Calculated properties

Sr₂Pd₂Ag in Immm, shear strain of +0.75% between the [010] and [100] directions / TM / density of states within about 0.2 eV of the Fermi energy: 0.345 states/eV per atom / energy relative to the unstrained structure: 0.173 meV/atom / stress in shear: 0.300 GPa
rhenium triboride in R-3m / DFT (PBEsol) / density of states within about 0.2 eV of the Fermi energy: 0.329 states/eV per atom
CoNi₂ in I4/mmm, (001) biaxial strain, ε = +1% / r²SCAN+SOC / density of states within about 0.2 eV of the Fermi energy: 0.852 states/eV per atom / largest atomic spin magnetic moment: 1.944 μ_B / maximum on-site orbital magnetic moment (absolute value): 0.085 μ_B
KIn2 in Imma / DFT (PBEsol) / density of states within about 0.2 eV of the Fermi energy: 0.600 states/eV per atom